| compound | space group | system | theory | remark | result |
|---|---|---|---|---|---|
| theta-Al2O3 | - | Al monovacancy neighboring a substitutional Mg impurity at the Al site (V_Al–Mg_Al) | PBE0 | Mg_Al–v_Al can rearrange into a lower defect | complex binding energy (energy released on pairing) for Mg_Al⁻ + V_Al⁰ -> (Mg_Al-V_Al)⁻ -0.04 eV; complex binding energy (energy released on pairing) for Mg_Al⁻ + V_Al⁻ -> (Mg_Al-V_Al)²⁻ -0.28 eV |
| zinc blende GaAs | F-43m | H interstitial neighboring a H interstitial (H_i–H_i) | DFT-HSE06 | - | complex binding energy (energy released on pairing) for Fermi level at the valence band maximum 0.43 eV; complex binding energy (energy released on pairing) for Fermi level in the middle of the gap 1.78 eV; complex binding energy (energy released on pairing) for Fermi level at the conduction band minimum 1.37 eV; complex binding energy (energy released on pairing) for neutral pair from neutral constituents 3.13 eV |